formula	space group	case	functional	remark	result
non-crystalline In–Ga–Zn oxide with [In]:[Ga]:[Zn] = 5:1:6	-	Zn atom (bonded to 5 O; 3.44 Å from the defect) at an O vacancy holding two H (charge 0; as two H on metals; the missing O was bonded to 4 Zn; nearest metals Zn at 1.9 Å, Zn at 1.9 Å, Zn at 1.9 Å, Zn at 2.2 Å and Ga at 3.5 Å)	r2SCAN meta-GGA	not checked against measurements; a learned potential made the glass; with the core hole its sign may differ	initial-state Zn 1s binding energy relative to the average for zinc in the defect-free film -0.41 eV; initial-state Zn 1s core-level binding energy shift relative to the same atom in the defect-free structure -0.15 eV
diffusion of B along the (10-13)[1-210] symmetric tilt GB in hcp Ru	-	-	DFT (PBEsol)	the same calculation in r2SCAN missed its lab check	segregation energy from the Ru lattice interior, most stable bulk site as reference (negative = stable segregation) -2.07 eV
α-cristobalite SiO<sub>2</sub>(101) surface with 4.9 single silanol groups per nm²	-	band of the Hf-O stretch of OH bonded to Ga and Hf (mixed with the skeletal bend at Ga bonded to two C and two O; one mode per cell) at the reacting site after the step Hf-O-H* + GaMe3 → Hf-O-GaMe2* + CH4 (earlier: HfCl4 binds at O-H and loses Cl as HCl, then H2O replaces the grafted group's Cl with OH, releasing HCl (three times)), supercell cross-section 1.6 nm²	rev-vdW-DF2	the product may have lower forms	mean bond distance of the stretching bonds 2.032 Å
reaction Co(acac)3* → Co(CH3C(O)CHC(CH2)O)(acac)2* + H* on Co/Si-terminated CoSi(100) precovered with 10.2 H per nm²	-	1.56 nm² cell, acac: acetylacetonate	r2SCAN+rVV10//rev-vdW-DF2	the same calculation in rev-vdW-DF2 missed its lab check on clean surfaces' barriers; the slab's lower magnetic state isn't used; it binds differently on the clean surface	ΔΔE_TS (covered − clean, each vs. gas phase) 1.98 eV
N diffusion along the Σ17 (410)[001] symmetric tilt grain boundary in fcc Cu	-	-	RPBE	the same calculation in r2SCAN missed its lab check	segregation energy from the Cu lattice interior, most stable bulk site as reference (negative = stable segregation) -0.84 eV
ZrO<sub>2</sub> (polar orthorhombic, No. 29) doped with La on 6.25% of cation sites and F on 3.12% of anion sites	-	cell relaxed to zero stress, single Zr<sub>30</sub>La<sub>2</sub>O<sub>62</sub>F<sub>2</sub> SQS, all units switched together through Pbcm, oxygen penetrating the cation planes	HSE06 on r2SCAN+rVV10 geometries	not checked against measurements	switching barrier E<sub>b</sub> 163.5 meV per formula unit
O-vacancy defect near the interface of an amorphous Al<sub>2</sub>O<sub>3</sub> film on amorphous SiO<sub>2</sub>	-	0.9 Å into the amorphous SiO2 from interface 1, total charge 0, reaction: Si-Si + H2O → Si-OH + H-Si	HSE06 hybrid DFT	one path at one site in one model; an end point may not be fully relaxed; more than one step, with one saddle converged; the path dips below its end; the products have a lower arrangement; not checked against measurements	activation energy of the reverse reaction 1.25 eV
dissociation of adsorbed Al(CH<sub>3</sub>)<sub>3</sub> into adsorbed Al(CH<sub>3</sub>)<sub>2</sub> and CH<sub>3</sub> on Al-terminated Al<sub>3</sub>Ti(110) with 8.6 preadsorbed Br atoms per nm²	-	cell cross-section 1.4 nm^2	harmonic transition-state theory on rev-vdW-DF2	this method missed its lab check on clean surfaces' barriers; the layer has a lower arrangement that the search missed; the surface itself rearranges; counts from the reactant's rearranged layer; the top may be too high, as its layer is in a higher form than the reactant's; may include a further rebuilding of the surface; any barrier to entering the layer is left out	log10 of the reactive uptake coefficient at 300 °C, excluding site blocking by the layer -8.8
a-Ta<sub>2</sub>O<sub>5</sub> (4.7 OH/nm²)	-	adsorbed product of the step O-H* + Zr(NMe2)4 → O-Zr(NMe2)3* + HNMe2, at a coverage of 0.79/nm²	r2SCAN on r2SCAN+rVV10 geometries	one small patch, and a learned potential made the glass; the surface is metastable, as it has a lower form; the product may have lower forms	ΔE<sub>vac</sub> relative to the adsorbate-free surface -0.41 eV
3C-SiC	F-43m	Na on C's site, charge +2, 1 unpaired electron, Na relaxed off the site, no free-carrier scattering, 1e20 defects/cm³	HSE06 (partly with r2SCAN force constants) + T-matrix and Boltzmann transport	the same calculation in r2SCAN missed its lab check on dopants that give free carriers; the defect's scattering is probably a little low; leaves out scattering by the defect's spin or reorientation; from a small supercell, whose images affect the defect strongly; rough, as an atom is too loosely held to be harmonic	κ<sub>L</sub> (300 K, defect IFC perturbation only) 164 W/mK
TiSi2	Fddd	Bi on Ti's site	r2SCAN meta-GGA	-	partial charge on bismuth from Bader analysis 0.13 e; local magnetic moment on Bi 0 Bohr magnetons; V<sub>rel</sub> 20.9 Å3; d<sub>min</sub>(Bi-Si) 2.80 Å; d<sub>min</sub>(Bi-Ti) 3.21 Å
non-crystalline In–Ga–Zn oxide with [In]:[Ga]:[Zn] = 1:2:1	-	O atom (bonded to 2 In and 2 Zn; 3.68 Å from the defect) at an O vacancy holding one H (charge +1; as H on metal; the missing O was bonded to 1 In, 1 Ga and 1 Zn; nearest metals Ga at 1.8 Å, Zn at 2.3 Å, In at 2.6 Å, Ga at 3.2 Å and Zn at 3.3 Å)	r2SCAN meta-GGA	not checked against measurements; a learned potential made the glass; without the cell's charged background, about 0.2 eV higher per unit of positive charge; with the core hole its sign may differ	initial-state O 1s binding energy relative to the average for oxygen in the defect-free film -0.15 eV; initial-state O 1s core-level binding energy shift relative to the same atom in the defect-free structure -0.03 eV
gaseous AlH2(SH)	-	name: dihydrido(sulfanyl)aluminium	binary-encounter-Bethe (BEB) theory on G0W0 levels//ωB97X-D3(BJ)	not checked against measurements	electron energy at the ionization cross section maximum 57 eV
Hf<sub>0.25</sub>Zr<sub>0.75</sub>O<sub>2</sub> (polar orthorhombic Pca2₁) doped with Mg on 6.25% of the cation sublattice and charge-balanced by vacancies on 3.12% of O sites	-	σ = 0, Zr<sub>23</sub>Hf<sub>7</sub>Mg<sub>2</sub>O<sub>62</sub> SQS (one configuration), lowest path found for P reversal of 32 f.u., no constraint on the path	r2SCAN+rVV10	not checked against measurements	switching barrier E<sub>b</sub> 19.6 meV per formula unit
MgSiO<sub>3</sub> (amorphous)	-	reaction Mg-O + H2 → Mg-H + H-O of one molecule with one Mg-O bond, single representative site, r(Mg–O) = 1.99 Å, 5 O on the attacked Mg, 1 Si + 2 Mg on the leaving O, angles to the bond 121°/145°	r2SCAN+rVV10	this method missed its lab check on reaction energies; a learned potential made the glass; other bonds change too; the search is unsure in glasses with a metal; the attacked bond doesn't fully break	Gibbs free energy of reaction at 25 °C with each gas at 1 bar 2.35 eV; Gibbs free energy of reaction at 400 °C with each gas at 1 bar 2.84 eV; Gibbs free energy of reaction at 900 °C with each gas at 1 bar 3.50 eV
bare monoclinic WO3(001)	-	band of the W-O stretch of O bonded to Hf and W (one mode per cell) at the reacting site after the step HfCl4 → HfCl3* + Cl*, 1.1 nm² cell	rev-vdW-DF2	such values missed their lab check in r2SCAN+rVV10; the product may have lower forms	harmonic vibrational frequency 779 1/cm